Calculated properties

HgZnTe2 in R3m, +3.6% biaxial strain in the (11-20) plane by MACE-MPA-0 (machine-learned potential) (remark: without LO-TO splitting) -> top zone-centre optical mode 139 cm^-1
ScGe2SbTe5 in P3m1, -3% biaxial strain in the (0001) plane by rev-vdW-DF2 -> volume 28.1 Å³/atom
YScIn2N4 in P2/m by GGA-PBE -> conduction-band effective mass 0.19 m_0
Ba2ZrS4 in I4/mmm, -0.5% biaxial strain in the (001) plane by GGA-PBEsol (remark: without LO-TO splitting) -> top zone-centre optical mode 378 cm^-1